Computed values

With transition-state theory on HSE06-D3(BJ)//r²SCAN+rVV10, we obtain for W(CO)6 adsorbed on a-SiO<sub>2</sub> with a surface OH coverage of 4.1 per nm² (1.45 nm² periodic slab, gas held at 10 Pa) (remark: not checked against measurements; one patch of a glass that a learned potential made; the slab has a lower form) a log10 of the equilibrium fractional coverage by the intact molecule, ignoring reactions (250 °C) of -5.8.
Calculations on amorphous Al<sub>2</sub>O<sub>3</sub> with one added Sc atom (averaged over the lowest-energy site in each cell) with PBEsol on r²SCAN geometries (remark: not checked against measurements; a learned potential made the glass; an electronic state is unsure; charge or spin leaves the guest in some cells; this method may prefer other sites) yield a transition level above valence band (+3/+2) of 2.75 eV.
With LAK on r²SCAN geometries, we obtain for an O atom (bonded to 2 In and 1 Ga; 1.66 Å from the defect) at interstitial H (charge +1; as a hydroxyl; nearest metals In at 2.7 Å, In at 2.8 Å, In at 2.9 Å, In at 3.0 Å and In at 3.1 Å) in amorphous multicomponent oxide with In, Ga and Zn cations in a mole ratio of 4:1:1 (remark: such values missed their lab check; a learned potential made the glass; includes a lasting rearrangement of the glass) a quadrupole coupling C_Q of ¹⁷O of 2.69 MHz.
Calculations on the elementary step cyclo[C(CCH)CHCH(O)CHCH]* → cyclo[C(CC)CHCH(O)CHCH]* + H* on the Ru(10-11) surface with RPBE//rev-vdW-DF2 yield an activation barrier from the adsorbed reactant of 0.82 eV.
With transition-state theory on optB88-vdW//r²SCAN+rVV10, we obtain for the reaction [C5H9O2]* + Hf(NMe2)4 → NMe2* + [C5H9O2]Hf(NMe2)3 (Hf(NMe2)4 = tetrakis(dimethylamido)hafnium) at a full inhibitor layer of pivalic acid (bound by tBuCOOH + NH2* → C5H9O2* + NH3; 3.4 per nm²), less one molecule per cell, on a-Si<sub>3</sub>N<sub>4</sub> with an areal density of 4.3 per nm² for NH<sub>2</sub> and 4.3 per nm² for NH (1.16 nm² periodic slab, gas held at 10 Pa) (remark: not checked against measurements; from a constrained structure, not a true saddle; its edge-sharing tetrahedra may be unusually reactive; one patch of a glass that a learned potential made; the final products' energy is unknown; the slab has a lower form; with estimated vibrations) a log10 of the net rate per site in s⁻¹, ignoring competing reactions (150 °C) of -39.7, a log10 of the net rate per site in s⁻¹, ignoring competing reactions (250 °C) of -33.4 and a log10 of the net rate per site in s⁻¹, ignoring competing reactions (350 °C) of -29.1.
Calculations on polar Pca2₁ HfO<sub>2</sub> containing Mg on 3.12% of cation sites together with compensating O-site vacancies on 1.56% of O sites ((111) epitaxial film, biaxial strain of -1%, alloy modelled by one Hf<sub>31</sub>MgO<sub>63</sub> SQS, spatially uniform switching by oxygen transit through the metal planes, via Pbcm) with HSE06 on r²SCAN+rVV10 geometries (remark: not checked against measurements) yield a switching barrier of 180.2 meV per formula unit.
Calculations on a surface Cu atom (bonded to 9 Cu, and to O of the adsorbate; 0.1 Å above the adsorbate-free surface's top heavy atom) beside the adsorbed product of the step MoO2Cl* → MoO2* + Cl* (earlier: MoO2Cl2 dissociates at its bond to Cl) on clean Cu(111) (adsorbed at an areal density of 1.14/nm²) with r²SCAN on r²SCAN+rVV10 geometries (remark: the product may have lower forms) yield a Bader charge of Cu (ground state) of 0.19 e and a Bader charge of Cu (with the core hole, counting its charge) of 0.69 e.
Calculations on the reaction Si-C + H2O → Si-OH + H-C of one molecule with one Si-C bond in bridged organosilica glass (SiCOH) with 25% CH<sub>2</sub> and 75% O bridges (simulated as Si<sub>32</sub>C<sub>16</sub>O<sub>48</sub>H<sub>32</sub>) (product formed by breaking one 1.86 Å Si-C bond singled out for a low TS, attacked Si center bearing 3 O and 1 C, outgoing C attached to 2 H and 2 Si with its other bonds 110°, 110° and 112° from the one that breaks) with r²SCAN+rVV10 (remark: the glass is a bond-switching model) yield a distance from the attacked Si to the leaving C of 3.80 Å, a distance from the attacked Si to the molecule's O of 1.62 Å, a distance from the molecule's O to the transferred H of 2.31 Å and a distance from the leaving C to the transferred H of 1.09 Å.
Calculations on a neutral Si atom interacting with a neutral Sc atom in vacuum (most stable electronic state found within the spin-unrestricted approach) with scalar-relativistic r²SCAN yield a net number of unpaired spins (0.45 Å apart) of 1, a net number of unpaired spins (0.5 Å apart) of 1, a net number of unpaired spins (0.6 Å apart) of 1, a net number of unpaired spins (0.7 Å apart) of 1, a net number of unpaired spins (0.8 Å apart) of 5 and a net number of unpaired spins (0.9 Å apart) of 5.
Calculations on an isolated pair of neutral P and Co atoms (lowest electronic state found, relative to the separate atoms) with scalar-relativistic ωB97M-V (remark: not checked against measurements) yield an interaction energy (0.5 Å apart) of 796.0 eV, an interaction energy (0.6 Å apart) of 459.9 eV, an interaction energy (0.7 Å apart) of 270.1 eV, an interaction energy (0.8 Å apart) of 153.8 eV, an interaction energy (0.9 Å apart) of 88.91 eV and an interaction energy (1 Å apart) of 53.18 eV.
Calculations on a pair of carbon and nitrogen interstitials in Ir (iridium) [Fm-3m, no. 225] (cell with 108 lattice sites, solute–solute distance 3.36 Å, 1 bridging host atom, C 6-fold and N 4-fold coordinated to Ir) with RPBE on rescaled r²SCAN geometries (remark: not checked against measurements; may not be converged with the cell's size) yield a binding energy (positive if they attract) of -0.172 eV.
Calculations on the Σ41 (910)[001] symmetric tilt grain boundary in bcc Mo with r²SCAN + Landauer transport (remark: this method missed its lab check; may depend on the cell's size; may not be converged) yield a specific resistance of 0.375 fΩ m², a mean electron reflection probability of 31.7 % and a Landauer conductance per area of 0.8449 ×10¹⁵ S/m².
With DFT (r2SCAN), we obtain for La,Nb-codoped polar orthorhombic HfO<sub>2</sub> (Pca2₁) with 6.25% La and 6.25% Nb on the cation sites (zero pressure, single Hf<sub>28</sub>La<sub>2</sub>Nb<sub>2</sub>O<sub>64</sub> SQS realization, uniform (no nucleation or domain walls) switching via Pbcm with through-plane O displacement past the cations) (remark: the same calculation in r2SCAN+rVV10 missed its lab check; real films switch at far lower fields) an intrinsic coercive field from the path's steepest slope (forward) of 18.1 MV/cm and an intrinsic coercive field from the path's steepest slope (backward) of 17.0 MV/cm.
With transition-state theory on ωB97M(2)//PBE0-D3(BJ), we obtain for the gas-phase reaction SnH3(vinyl) → SnH2 + C2H4 (remark: not checked against measurements) a log10 of the high-pressure rate constant in s⁻¹ (200 °C) of -12.9, a log10 of the high-pressure rate constant in s⁻¹ (300 °C) of -8.3 and a log10 of the high-pressure rate constant in s⁻¹ (400 °C) of -5.1.
With r²SCAN+rVV10, we obtain for one Ni atom on free-standing monolayer h-BN with a four-atom hole (one N and its three neighbours) whose 6 rim atoms each carry one H (where it lands) (remark: this method missed its lab check) a distance from the sheet's mid-plane of 1.58 Å.
With rev-vdW-DF2, we obtain for dissociation of adsorbed COOH into CO<sub>2</sub>* and H* on Al-terminated Al<sub>3</sub>Ta(110) (remark: further bonds break past the saddle) a O-H distance in the transition state (breaking bond) of 1.33 Å, a magnitude of the transition state's imaginary frequency (rigid slab) of 1418 cm-1, a net Bader charge on the adsorbate in the transition state of -2.00 e and a zero-point correction to the forward barrier of -0.22 eV.
Calculations on the etch step (*Si)SiF3 + HCl(g) → *SiH + SiClF3(g) (HCl breaking the last Si-Si back bond; once the site has reacted with 2 F2) on Si(100)-(2×1), with one F on each dimer atom (1.18 nm² cell) with HSE06-D3(BJ)//r²SCAN+rVV10 with a CCSD(T) cluster correction (remark: not checked against measurements) yield an adsorption energy before reaction (negative if bound) of -0.13 eV.
Calculations on the removal of one surface atom as SF2(g) on monolayer MoS2, after adsorbing 1.4 F per nm² (1.40 nm² cell) with r²SCAN+rVV10 (remark: not checked against measurements; an upper bound) yield a removal energy (at the easiest site found, with any ligands taken from the surface) of 1.93 eV.
Calculations on dissociation of adsorbed CH<sub>2</sub>CHC into CHCHC* and H* on Si-terminated Mo<sub>3</sub>Si(110) with rev-vdW-DF2 (remark: this method missed its lab check) yield an activation barrier from the adsorbed reactant of 0.77 eV.
With LAK on r²SCAN geometries, we obtain for an O atom (bonded to 1 In and 2 Ga; 3.64 Å from the defect) at an O vacancy holding two H (charge +2; as one H on metal and a hydroxyl; the missing O was bonded to 3 Zn; nearest metals Zn at 1.8 Å, Zn at 2.2 Å, Zn at 2.5 Å, Zn at 3.2 Å and In at 3.7 Å) in amorphous InGaZnO<sub>4</sub> generated with a cooling rate of 270 K/ps (remark: such values missed their lab check; a learned potential made the glass) a quadrupole coupling C_Q of ¹⁷O of 4.22 MHz.
Calculations on a full inhibitor layer of pivalic acid (bound by tBuCOOH + OH* → C5H9O2* + H2O) on a-HfO<sub>2</sub> with a surface OH coverage of 6.7 per nm² (inhibitor coverage 3.3 nm⁻² (molecules), 1.19 nm² cell) with r²SCAN+rVV10 (remark: one patch of a glass that a learned potential made) yield a mean length of the C-Hf bonds to the surface of 2.63 Å, a mean length of the O-Hf bonds to the surface of 2.28 Å, a mean Bader charge of a molecule's largest adsorbed fragment of -0.75 e and a change in the cell's dipole moment from the uninhibited surface (positive if its positive end points outward) of 0.44 e Å.
Calculations on the initial uptake of tricarbonyl(trimethylenemethane)ruthenium after the inhibitor aniline (100 Pa; a layer with a one-molecule gap in each cell wherever it stays) on pristine Ru(0001) against a methylated amorphous SiO<sub>2</sub> model of SiOCH bearing 2.8 Si-CH<sub>3</sub> and 1.4 OH groups per nm² (p<sub>precursor</sub> = 10 Pa) with transition-state theory on r²SCAN+rVV10 (no better than guessing on published processes) (remark: this method missed its lab check on sticking probabilities; first steps on ideal surfaces, not a film's selectivity; one patch of a glass that a learned potential made; the slab may have a lower form; this approach missed its lab check on selectivity; uptake on Ru(0001) may be too high; uptake on SiOCH is rough) yield a log10 of the uptake rate on Ru(0001) over that on SiOCH (150 °C) of 11.0.
Calculations on an O atom (bonded to 2 In and 1 Zn; 3.77 Å from the defect) at an O vacancy (charge +2; the missing O was bonded to 1 In, 1 Ga and 2 Zn; nearest metals Zn at 2.0 Å, Zn at 2.3 Å, In at 2.6 Å, Ga at 2.6 Å and In at 3.3 Å) in amorphous multicomponent oxide with In, Ga and Zn cations in a mole ratio of 3:1:2 with DFT (r2SCAN) (remark: not checked against measurements; a learned potential made the glass; without the cell's charged background, about 0.2 eV higher per unit of positive charge; with the core hole its sign may differ) yield an initial-state O 1s binding-energy shift (relative to its element's mean in the defect-free film) of -0.12 eV and an initial-state O 1s binding-energy shift (relative to the same atom without the defect) of -0.22 eV.
With DFT-LDA, we obtain for Sc-doped rutile TiO<sub>2</sub> with 2 Sc replacing Ti and 1 O vacancy per 8 formula units (most stable configuration found, (101)-oriented film pseudomorphic on RuO<sub>2</sub>, P1 symmetry, axes of the ideal rutile cell) (remark: not checked against measurements; undoped rutile TiO2 comes out much too soft; includes local shifts around the defects) a mean polar displacement of Ti along a of 0.044 Å, a mean polar displacement of Ti along b of 0.042 Å, a mean polar displacement of Ti along c of 0.000 Å and an ionic polarization from formal charges of 6.1 μC/cm².
Calculations on wurtzite-type AlN with calcium substituted on 8.33% and hafnium on 8.33% of the cation sites ((0001) film, +3% biaxial strain, one Al<sub>40</sub>Ca<sub>4</sub>Hf<sub>4</sub>N<sub>48</sub> SQS) with DFT (r2SCAN) (remark: not checked against measurements) yield a longitudinal sound speed along c at open circuit of 8.41 km/s.
Calculations on the P<sub>i</sub> defect in NiAl (nickel monoaluminide) [Pm-3m, no. 221] with PBEsol + defect scattering theory (remark: not checked against measurements; may depend on the cell's size) yield a residual resistivity in the dilute limit of 13.3 μΩ cm per at.%.
Calculations on H trapped at a vacancy in Fe [Im-3m] (ferromagnetic) with r²SCAN on rescaled RPBE geometries (remark: not checked against measurements; this functional tends to overestimate metals' moments) yield a log10 of the vacancies per host atom needed to trap half of the H (100 °C) of -7.4, a log10 of the vacancies per host atom needed to trap half of the H (400 °C) of -4.4 and a log10 of the vacancies per host atom needed to trap half of the H (800 °C) of -3.0.
Calculations on F/Rh(211) adlayer system with atomic F (in-plane cell area 1.07 nm²) with r²SCAN+rVV10//rev-vdW-DF2 (remark: the surface itself rearranges; the slab's lower magnetic state isn't used) yield a mean formation energy per adsorbate (15.0 per nm², against F2(g)) of -2.66 eV.
With detailed balance with unit sticking on r²SCAN+rVV10//rev-vdW-DF2, we obtain for SiBr<sub>3</sub>N(CH<sub>3</sub>)<sub>2</sub> on Si-terminated tetragonal WSi<sub>2</sub>(112) (remark: the same calculation in rev-vdW-DF2 missed its lab check on binding energies) a log10 of the desorption rate constant in s⁻¹ (200 °C) of 7.7, a log10 of the desorption rate constant in s⁻¹ (300 °C) of 9.6 and a log10 of the desorption rate constant in s⁻¹ (400 °C) of 10.9.
With LAK on r²SCAN geometries, we obtain for a Ga atom (bonded to 5 O; 3.66 Å from the defect) at interstitial H (charge -1; as a hydroxyl; nearest metals Ga at 2.4 Å, Ga at 2.6 Å, Ga at 2.6 Å, Ga at 2.8 Å and Zn at 2.8 Å) in Ga-Zn-O in the amorphous phase (Ga:Zn at. ratio 5:1) (remark: such values missed their lab check; a learned potential made the glass; it may ionize in a larger cell; metals trap two of the electrons, and in HSE06 such forms are almost never as stable as charge +1; includes a lasting rearrangement of the glass) a quadrupole coupling C_Q of ⁷¹Ga of 18.3 MHz.
Calculations on H<sub>i</sub>-C<sub>Si</sub> in zinc-blende SiGe (an ordered alloy, charge 0, spin 1/2, about C3v symmetry, nucleus: H with 1 C at 1.11 Å, part of the defect, 2.16 Å from the atom with the most spin) with PBEsol on HSE06 geometries yield an isotropic ¹H hyperfine coupling a of -8.80 MHz, an axial ¹H hyperfine coupling b (A∥ = a + 2b) of 12.3 MHz and a net spin on the atom (in its Voronoi cell) of 0.104 electrons.
With PBEsol ΔSCF on r²SCAN+rVV10 geometries, we obtain for an S atom (bonded to 2 H, and to Co of the surface) of intact adsorbed H2S on CoSi<sub>2</sub>(111) (bare, Si-Co-Si termination) (adsorbed at an areal density of 0.91/nm²) (remark: not checked against measurements; at best metastable, as a reacted form is lower) a core-level S 2p3/2 binding-energy shift (relative to S bonded to 2 H in gaseous H2S, after adding the adsorbate-free surface's work function) of -1.15 eV.